Crystal; Functional; Remark; Log10 of the desorption rate constant in s⁻¹ (200 °C); Log10 of the desorption rate constant in s⁻¹ (300 °C); Log10 of the desorption rate constant in s⁻¹ (400 °C)
AlF adsorbed on Mo(111); detailed balance with unit sticking on rev-vdW-DF2; this method missed its lab check on binding energies; -16.0; -10.4; -6.5